the reaction AlH(acac)* → Al(acac)* + H* on Ni(111) (acac: acetylacetonate) was studied in optB88-vdW//rev-vdW-DF2 (remark: this method puts whole depositions too far uphill), where its ΔE of reaction with adsorbates at infinite separation equals -0.16 eV. Within r2SCAN with half a core hole, an O atom (neighbours Zn at 1.95 Å (which has 4 O), Zn at 1.98 Å (4 O), In at 2.08 Å (6 O), In at 2.08 Å (6 O)) in In-Zn-O in the amorphous phase (In:Zn at. ratio 1:3) (defect-free, quenched sample 3, 1 eV broadening, energy scale calibrated to ZnO's measured peak) (remark: such values missed their lab check; a learned potential made the glass) is found to have an O K-edge onset energy (σ = 0.25 Mb) of 532.16 eV, a center of gravity of the O K-edge absorption from 528 to 548 eV of 539.12 eV and a position of the only O K-edge absorption peak of 538.1 eV. the reaction Mo(NH)I* → Mo(NH)* + I* on Mo/N-terminated β-Mo2N(001) was studied in optB88-vdW//rev-vdW-DF2 (remark: the same calculation in rev-vdW-DF2 missed its lab check; the program warned about an electronic state), where its E_a from the adsorbed reactant equals 0.43 eV. [Zn(H2PO4)2(H2O)3]⁰(aq) (trigonal bipyramidal, singlet, ligand bound by 2 phosphoryl O, protonated at phosphoryl O ×4; ligand, in any protonation state: phosphate) was studied in ωB97M-V/SMD//B3LYP-D4 with 12 explicit outer waters, where its total IAO charge on the outer water molecules equals 0.19 e. gaseous TaCl(OH) (name: chloro(hydroxo)tantalum) was studied in binary-encounter-Bethe (BEB) theory on Hartree-Fock orbitals with an ωB97M-V threshold (remark: not checked against measurements; Hartree-Fock's electronic state may differ from DFT's; a ground state's spin is unsure), where its total ionisation cross section σ_ion for 8 eV electrons equals 0.0751 Å², its total ionisation cross section σ_ion for 10 eV electrons equals 0.584 Å², its total ionisation cross section σ_ion for 12 eV electrons equals 1.19 Å², its total ionisation cross section σ_ion for 15 eV electrons equals 2.60 Å², its total ionisation cross section σ_ion for 20 eV electrons equals 4.99 Å² and its total ionisation cross section σ_ion for 30 eV electrons equals 7.87 Å². Within DFT-HSE06, a substitutional lead impurity at the silicon site (PbSi) in alpha-quartz SiO2 (net spin 0 μB at charge 0 and 1 μB at charge -1) is found to have an acceptor ionization energy (0/−1) of 4.74 eV and an acceptor level (0/−1) below E_c of 3.09 eV. Within transition-state theory on r2SCAN+rVV10, the reaction Si-CH3 + H2 → Si-H + CH4 of one molecule with one Si-CH3 bond in hydrogenated a-SiCN containing 39 atom % H (Si36N22C28H54 supercell) (at one 1.88 Å bond picked as typical, with the attacked Si bonded to 4 C, and the leaving C to 3 H and 1 Si at angles of 107°, 113° and 115° to the bond) (remark: not checked against measurements; the glass is a bond-switching model; other bonds change too; no tunnelling or back reaction) is found to have a common logarithm of the preexponential factor A in s⁻¹ (T = 900 °C, zero-point contribution included) of 9.2. A substitutional manganese impurity at the zinc site (MnZn) in ZnO (with the pure elements as reservoirs) was studied in r2SCAN with HSE06 band edges (remark: not checked against measurements), where its formation energy with the Fermi level at midgap equals -0.73 eV and its favored charge state for the Fermi level at the gap center equals 1 e. A substitutional fluorine impurity at the carbon site (FC) in 3C-SiC (charge +3, no free-carrier scattering, 1e20 defects/cm³) was studied in HSE06 (partly with r2SCAN force constants) + T-matrix and Boltzmann transport (remark: the same calculation in r2SCAN missed its lab check on dopants that give free carriers; the defect's scattering is probably a little low; rough, as a distortion around the defect is nearly unstable), where its mean phonon scattering rate at 2 THz due solely to defect-induced IFC changes equals 1.2 ns⁻¹, its mean phonon scattering rate at 3 THz due solely to defect-induced IFC changes equals 14 ns⁻¹, its mean phonon scattering rate at 4 THz due solely to defect-induced IFC changes equals 410 ns⁻¹, its mean phonon scattering rate at 6 THz due solely to defect-induced IFC changes equals 55 ns⁻¹, its mean phonon scattering rate at 8 THz due solely to defect-induced IFC changes equals 58 ns⁻¹ and its mean phonon scattering rate at 12 THz due solely to defect-induced IFC changes equals 72 ns⁻¹. the reaction MoOCl3* + AlH2* → AlH2Cl* + MoOCl2* on Mo(110) was studied in rev-vdW-DF2 (remark: this method puts whole depositions too far uphill), where its ΔE of reaction with adsorbates at infinite separation equals -0.14 eV. the gas-phase reaction Zr(MeCp)2Me(OMe) + HF → Zr(MeCp)2MeF + MeOH was studied in ωB97M(2)//PBE0-D3(BJ) (remark: not checked against measurements; the reactants first form a complex; the barrier from the reactants' complex may be much higher), where its enthalpy of activation at 298 K (one step, relative to separated reactants) equals -28.0 kJ mol⁻¹. the cleavage of the Ga–P bond by HF in water for the Ga(OH)2(H2O)-PH2 cluster model of GaP (3 further explicit waters, etchant at 1 mol/L, a path on which the metal first binds the new group) was studied in LC-ωPBE-D3(BJ)/SMD//B3LYP-D4 (remark: this method missed its lab check; includes the metal's uptake of water; the metal may hold too few waters), where its ΔG(separated reactants → reactant complex) at 25 °C equals -15.0 kJ mol⁻¹, its Gibbs energy of the first transition state relative to the separated reactants (Ga-F forms, Ga-O breaks and 3 H transfers, 25 °C) equals 25.6 kJ/mol, its relative Gibbs energy of intermediate 1 (bond intact, new group other than H2O on the metal center, 25 °C, separated reactants = 0) equals -32.1 kJ mol⁻¹, its ΔG(separated reactants → TS2) at 25 °C (H transfer) equals 30.8 kJ mol⁻¹, its ΔG(IM2) relative to isolated reactants (bond unbroken, new metal-bound group other than H₂O, T = 25 °C) equals -15.4 kJ mol⁻¹ and its Gibbs free energy of the product complex relative to the separated reactants at 25 °C equals -31.3 kJ mol⁻¹. Within r2SCAN+rVV10, a loss peak (mostly the Si-H stretch of SiH bonded to three Si) in the infrared difference spectrum (after less before, reacting groups only, field normal to the surface, 20 cm-1 line width) of the step SiH2Cl2(g) → SiHCl2* + H* (at two neighbouring top atoms (bare Si and bare Si)) on Si(111) slab with H atoms on the remaining surface sites (1.2 nm² cell) (remark: not checked against measurements; this method's intensities are noisy on Si and Ge, and weak ones by twofold or more; the product may have lower forms) is found to have a per-cell reduction in infrared intensity I_IR, from peak height as a single-line equivalent of 26 km/mol. Within ωB97M-V//ωB97X-D3(BJ), the gas-phase dissociative electron attachment e⁻ + α-terpinene → C7H9 (SMILES CC1=CC=[C]CC1) + iPr⁻ (parent molecule: 1-isopropyl-4-methyl-1,3-cyclohexadiene) (remark: not checked against measurements) is found to have a thermodynamic energy threshold E_thr at 0 K of 4.55 eV. [Ba(C2H4NO2)(H2O)8]⁺ dissolved in water (tricapped trigonal prismatic, singlet, ligand bound by 1 carboxyl O; ligand, in any protonation state: glycinate) was studied in ωB97M-V/SMD//B3LYP-D4 with 12 explicit outer waters, where its total IAO charge on the outer water molecules equals 0.28 e. Within CCSD(T)//ωB97X-D3(BJ), the reaction TaHF2(g) + e⁻ → TaF2⁺(g) + H⁻(g) + e⁻ (remark: not checked against measurements; a ground state's spin is unsure) is found to have a thermodynamic energy threshold E_thr at 0 K of 10.52 eV. a single oxygen atom adsorbed on the clean α-Al2O3(1-102) surface (coverage 0.82 per nm²) was studied in r2SCAN+rVV10 (remark: not checked against measurements), where its binding energy to the surface (negative if bound) equals -1.79 eV and its adsorption energy per half O2 molecule consumed, free O2 as reference equals 1.05 eV. gaseous In(triaz)3 (triaz: 1,3-diisopropyltriazenido) was studied in PBE0-D3(BJ), where its r(In-N) between the central atom and the ligand equals 2.260 Å, its intrinsic atomic orbital partial charge on the central indium equals 0.76 e and its net Bader charge on the In center equals 1.76 e. near-interfacial V_O in an amorphous Al2O3/InGa3Zn2O8 bilayer, both layers amorphous (4.9 Å into the amorphous InGa3Zn2O8 from interface 1, total charge +2, reaction: H in the O vacancy + H on a nearby anion → the vacancy + H2) was studied in DFT-r2SCAN (remark: one path at one site in one model; only H's modes are counted; not checked against measurements), where its zero-point vibrational energy (ZPVE) correction to the forward barrier height, with H equals -0.089 eV, its zero-point vibrational energy (ZPVE) correction to the forward barrier height, deuterium case equals -0.063 eV, its zero-point energy correction to the reverse barrier for hydrogen equals -0.011 eV, its ZPE correction to the reverse activation energy (D) equals -0.008 eV, its ΔE_ZPE (reaction, H) equals -0.077 eV and its zero-point energy correction to the reaction energy, with deuterium equals -0.055 eV. Hf(NO3)4 adsorbed on non-crystalline Ta2O5 with 4.7 surface OH groups per square nanometer (1.27 nm² cell) was studied in transition-state theory on r2SCAN+rVV10 (remark: not checked against measurements; one patch of a glass that a learned potential made; the slab has a lower form), where its Arrhenius desorption activation energy of the intact molecule at 250 °C equals 2.37 eV, its log10 of the attempt frequency for molecular desorption in s⁻¹ at 250 °C equals 20.4, its lg(k_des/s⁻¹), molecular desorption, T = 150 °C equals -7.8, its lg(k_des/s⁻¹), molecular desorption, T = 250 °C equals -2.4, its lg(k_des/s⁻¹), molecular desorption, T = 350 °C equals 1.3 and its lg(k_des/s⁻¹), molecular desorption, T = 450 °C equals 3.9. Within r2SCAN on HSE06 geometries, interstitial Fe in monoclinic HfO2 (P21/c) (charge +3, spin 3/2, about Ci symmetry, nucleus: Hf with 7 O at 2.03 to 2.23 Å, 3.01 Å from the atom with the most spin, mean of 2 alike) is found to have a N↑ − N↓ in the atom's Voronoi cell of 0.001 electrons. interstitial oxygen in amorphous gallium zinc oxide (Ga:Zn = 1:2) (at a site where it rests at charge 0 as a peroxide ion, with O bonded to Zn at 1.92 Å, Zn at 2.08 Å, and O bonded to Ga at 1.88 Å, Zn at 2.03 Å) was studied in DFT-HSE06 (remark: a learned potential made the glass; not checked against measurements, and a related check on crystals missed; the RPA puts such levels lower in energy; one site in one model; includes a lasting rearrangement of the glass), where its transition level (0/−2) below E_c equals 1.37 eV. the gas-phase reaction TeMe(OH) → TeMe + OH was studied in CCSD(T)//PBE0-D3(BJ) (remark: not checked against measurements; spin-orbit coupling is treated only roughly), where its BDE at 298 K equals 258.1 kJ mol⁻¹. The reaction Si-CH3 + HF → Si-F + CH4 of one molecule with one Si-CH3 bond in porous OSG (SiCOH) with CH3/Si = 2/3 (Si27C18O45H54 cell) (lowest found in a search over such bonds) was studied in rev-vdW-DF2 on r2SCAN+rVV10 geometries (remark: barely checked against measurements; the glass is a bond-switching model; probably about 0.2 eV too low, to judge by coupled cluster on molecules), where its energy of the activated complex relative to the free gas and the bare glass equals 1.27 eV.